DFT results

Within PW91, HgZnSe2 (P3m1) (+2.4% uniaxial strain along [1-100]) is found to have a strain energy of 1.779 meV per atom and a uniaxial tensile stress (negative in compression) of 0.919 GPa. zinc-blende InSb (F4̄3m, #216) (under uniaxial strain of -1.2% in the [111] direction) was studied in rev-vdW-DF2, where its strain energy equals 0.884 meV per atom and its uniaxial tensile stress (negative in compression) equals -0.677 GPa. Within r²SCAN+D3(BJ)-ATM, CdCl₂ (R3̄m, #166) (biaxially strained by +1% in the (0001) plane) is found to have a strain energy of 1.074 meV per atom and an average in-plane stress (σ_xx + σ_yy)/2 (tensile > 0) of 0.682 GPa. Within PET-OMat-S+D3(BJ) (machine-learned potential), SSeSn (P6₃mc, #186) (biaxially strained by -0.8% in the (0001) plane) is found to have a strain energy of 1.370 meV per atom and an average in-plane stress (σ_xx + σ_yy)/2 (tensile > 0) of -1.172 GPa. Within EAM (force field), Mo₂Ta₂W (Fmmm, #69) (under uniaxial strain of -0.8% in the [001] direction) is found to have a strain energy of 0.917 meV per atom and a uniaxial tensile stress (negative in compression) of -2.222 GPa. Within DFT-LDA, α-SeSn (sheared by +3.6% between the [001] and [100] axes) is found to have a strain energy of 1.911 meV per atom and a shear stress of 0.659 GPa. ordered Mg₀.₅Zn₀.₅Te (P3m1, #156) (biaxially strained by +0.8% in the (0001) plane) was studied in CHGNet 0.3.0 (machine-learned potential), where its strain energy equals 0.660 meV per atom and its average in-plane stress (σ_xx + σ_yy)/2 (tensile > 0) equals 0.407 GPa. Within PET-MAD-S 1.6 (machine-learned potential), Ge2SiC (P3m1) (-1.5% biaxial strain in the (0001) plane) is found to have a strain energy of 5.031 meV per atom and an average in-plane stress (σ_xx + σ_yy)/2 (tensile > 0) of -3.321 GPa. ordered Si₀.₅Ge₀.₅ (P2₁/m, #11) ((001) in-plane biaxial strain of +2%, no out-of-plane cell relaxation) was studied in Tersoff (force field), where its strain energy equals 10.86 meV per atom and its average in-plane stress (σ_xx + σ_yy)/2 (tensile > 0) equals 3.912 GPa. Within PET-OMAD-S+D3(BJ) (machine-learned potential), alpha-NaS (biaxially strained by +2% in the (0001) plane) is found to have a strain energy of 3.715 meV per atom and an average in-plane stress (σ_xx + σ_yy)/2 (tensile > 0) of 1.359 GPa. zinc-blende ClCu (F4̄3m, #216) ((110) in-plane biaxial strain of +1.5%, no out-of-plane cell relaxation) was studied in CHGNet 0.3.0+D3(BJ) (machine-learned potential), where its strain energy equals 3.237 meV per atom and its average in-plane stress (σ_xx + σ_yy)/2 (tensile > 0) equals 1.630 GPa. Ge7Si (Cmm2) (+1% biaxial strain in the (001) plane) was studied in GGA-PBEsol, where its strain energy equals 2.112 meV per atom and its average in-plane stress (σ_xx + σ_yy)/2 (tensile > 0) equals 1.566 GPa. zinc-blende CdTe (F-43m) (+1.2% uniaxial strain along [111]) was studied in r2SCAN meta-GGA, where its strain energy equals 0.726 meV per atom and its uniaxial tensile stress (negative in compression) equals 0.618 GPa. rock-salt HfN (uniaxially strained by -3% along [001], zero transverse strain) was studied in SevenNet-0 (machine-learned potential), where its strain energy equals 18.38 meV per atom and its uniaxial tensile stress (negative in compression) equals -18.43 GPa. Within EAM (force field), Co₄MoTi (F4̄3m, #216) (under uniaxial strain of +1.5% in the [111] direction) is found to have a strain energy of 1.892 meV per atom and a uniaxial tensile stress (negative in compression) of 3.062 GPa. ordered W₀.₅Mo₀.₅SSe (P6̄m2, #187) (biaxially strained by +0.5% in the (0001) plane) was studied in rev-vdW-DF2, where its strain energy equals 0.761 meV per atom and its average in-plane stress (σ_xx + σ_yy)/2 (tensile > 0) equals 1.225 GPa.